Calculated properties

- hexagonal Y2O2S [P-3m1], (11-20) surface, 3.8 Å film: PBE EA 2.30 eV
- gamma-Y2Si2O7 [P21/c], (010) surface, 16.2 Å film: revTPSS EA 1.94 eV
- Ga3AlN4 [Cm], (010) surface, 6.3 Å film: HSE06@PBE EA 3.24 eV
- ordered Bi3SbSe5.5S0.5, sheet: PBEsol+D3(BJ) EA 5.20 eV